| Formula | Symmetry | System | Functional | Remark | Result |
|---|---|---|---|---|---|
| Hf6CO | P-31c | dilute Al solute | r²SCAN | it replaces Hf; with a chemical potential of -0.06 eV for the replaced atom | impurity solution energy relative to its pure element 0.85 eV |
| AlTaO4 | I41md | substitutional Mg on the Al site (Mg(Al)), in the growth that favours it most | r²SCAN with HSE06 band edges | further charges may be stable | midgap formation energy 0.30 eV |